Within r2SCAN, Rb2BrClF8 in Immm is found to have an electron density of states mass of 6.6 m_e, an effective density of conduction states at 300 K of 4.2e+20 per cm³, a distance to the next conduction band of 0.01 eV, a hole mass of 6.3 m_e, a hole density of states mass of 8.6 m_e and an effective density of valence states at 300 K of 6.3e+20 per cm³.
Within r2SCAN+rVV10, ZnInGaTe3S in P1 is found to have an electron density of states mass of 0.26 m_e, an effective density of conduction states at 300 K of 3.4e+18 per cm³, a distance to the next conduction band of 0.70 eV, a hole mass of 0.56 m_e, a hole density of states mass of 1.2 m_e and an effective density of valence states at 300 K of 3.4e+19 per cm³.
Within r2SCAN, KZnScF6 in Imma is found to have an electron density of states mass of 0.62 m_e, an effective density of conduction states at 300 K of 1.2e+19 per cm³, a distance to the next conduction band of 0.38 eV, a hole mass of 3.7 m_e, a hole density of states mass of 8.2 m_e and an effective density of valence states at 300 K of 5.9e+20 per cm³.
Within r2SCAN, tripotassium tetracyanocuprate in R3c is found to have an electron density of states mass of 3.7 m_e, an effective density of conduction states at 300 K of 1.8e+20 per cm³, a distance to the next conduction band of 0.13 eV, a hole density of states mass of 37 m_e, an effective density of valence states at 300 K of 5.7e+21 per cm³ and a distance to the next valence band of 0.00 eV.